{"formula": "4H-SiC", "case": "S on the C site adjacent to vanadium on the Si site, 4H polytype, charge +2, spin 1/2, on the quasi-cubic site of C and the quasi-cubic site of Si, about Cs symmetry, nucleus: Si with 4 C at 1.86 to 1.93 Å, 2.67 Å from the atom with the most spin, mean of 2 alike", "xc": "HSE06", "remark": "the isotropic part lacks core polarization", "²⁹Si principal hyperfine coupling constant (smallest in magnitude) [MHz]": -27.3, "middle principal silicon-29 HFC value by magnitude [MHz]": -28.4, "largest-magnitude principal component of A(²⁹Si) [MHz]": -31.8}